1. W atom inserted into amorphous Si3N4, charge state 0, ground-state site in each structural model, averaged over models: r2SCAN+rVV10 on r2SCAN geometries (remark: not checked against measurements; a learned potential made the glass; the guest binds to a flaw of the glass in some cells; the glass settled further in some cells) dissolution energy relative to bulk W 3.17 eV, solution energy relative to an isolated W atom -5.18 eV
2. H3O⁺-mediated acid hydrolysis of Si(OH)3-F at the silicon–fluorine bond in aqueous media, 6 additional explicit water molecules, 1 M etchant, associative mechanism: LC-ωPBE-D3(BJ)/SMD//B3LYP-D4 (remark: this method missed its lab check; in ωB97M-V/SMD it lies below a neighboring minimum, so is no barrier from that side; probably too high, as the hydronium must stay beside the bond) Gibbs free energy of the second transition state (H transfer) relative to the separated reactants at 25 °C 50.0 kJ/mol